First-principles data

DD-r2SCAN predicts that a Si interstitial (Si_{i}) in beta-silicon nitride (N↑ − N↓ equivalent to 1 μB at q = +3 and 0 μB at q = +2, higher-lying local minimum at q = +2) (remark: such values missed their lab check) has a 0 K emission peak width (FWHM) for capture of a CBM electron by the +3 charge state of 0.69 eV.
DD-r2SCAN predicts that Cu on Si's site in 4H-SiC in P63mc (on the hexagonal site of Si, net spin 2 μB at charge +1 and 3 μB at charge 0) (remark: the spin is unsure; such values missed their lab check) has a 0 K emission peak width (FWHM) for capture of a CBM electron by the +1 charge state of 0.31 eV.
DD-r2SCAN gives interstitial Mo in diamond cubic Si in Fd-3m (net spin 1 μB at charge +1 and 0 μB at charge 0) (remark: such values missed their lab check) a 0 K emission peak width (FWHM) for capture of a CBM electron by the +1 charge state of 0.11 eV and a PL FWHM (0 K, hole capture, initial charge 0) of 0.11 eV.
HISS gives Si on the N site (Si_{N}) in wurtzite gallium nitride in P63mc (total spin moment of 0 μB in the +3 charge state and 1 μB in the +2 charge state) (remark: it has rearranged away from the named sites; one charge is never the lowest (negative U); the same atoms are lower as another defect; such values missed their lab check) a 0 K emission peak width (FWHM) for capture of a CBM electron by the +3 charge state of 0.39 eV and a PL FWHM (0 K, hole capture, initial charge +2) of 0.38 eV.